When the band of the torsion of CH3 bonded to C (mixed with the skeletal bend at N bonded to two C and Hf; 2 modes per cell) at the reacting site after the step O-H* + Hf(NEt2)4 → O-Hf(NEt2)3* + HNEt2 on α-cristobalite SiO2(101) surface with 4.9 single silanol groups per nm² (1.6 nm² cell) is calculated with r2SCAN+rVV10 (remark: such values missed their lab check in r2SCAN+rVV10; the product may have lower forms; less sure, as it couples to atoms that were held), the lower end of the band's harmonic frequency range is 306 1/cm and the harmonic vibrational frequency of the band's highest mode is 337 1/cm. When the band of the antisymmetric C-H stretch of CH2 bonded to C and N (the higher in wavenumber of 2 such; 2 modes per cell) at the reacting site after the step Hf(NEtMe)4 → Hf(NEtMe)3* + NEtMe* on clean (100) face of germanium with p(2×2)-ordered buckled dimers (1.3 nm² cell) is calculated with r2SCAN+rVV10 (remark: the product may have lower forms), the lower end of the band's harmonic frequency range is 3007 1/cm and the harmonic vibrational frequency of the band's highest mode is 3033 1/cm.